At the PET-MAD-S 1.6+D3(BJ) (machine-learned potential) level, a sheet of SbBiSeTe2 (two layers, turned 180°, Te over Te) shows an adhesion energy between the two layers of 0.189 J m-2.
At the PBE+D3(BJ) level, a 2D sheet of GaSe (bilayer, 180° twist, Se on top of Ga) shows an adhesion energy between the two layers of 0.291 J m-2.
At the revTPSS level, a 2D sheet of C (untwisted bilayer, C facing a hollow of the other layer) (remark: doubtful: it includes the strain energy of another functional's geometry) shows an adhesion energy between the two layers of -0.051 J m-2.
According to hybrid DFT (HSE06), a 2D sheet of BiSbSe3 (parallel-stacked bilayer with Se directly above non-interfacial Se) (remark: doubtful: it includes the strain energy of another functional's geometry) has an adhesion energy between the two layers of -0.065 J m-2.